DFT results

[DFT-r2SCAN] As1 Ba2 Co4 Ge3 [Amm2, no. 38]: states at the Fermi level per eV per atom of its element (Ba 5d) = 0.19, states at the Fermi level per eV per atom of its element (Co 3d) = 0.31, states at the Fermi level per eV per atom of its element (Ge 4s) = 0.019, states at the Fermi level per eV per atom of its element (Ge 4p) = 0.20, states at the Fermi level per eV per atom of its element (As 4s) = 0.017, states at the Fermi level per eV per atom of its element (As 4p) = 0.19
[DFT-r2SCAN] Au4 Zn4 Zr3 [Immm, no. 71]: energy of formation = -0.46 eV/atom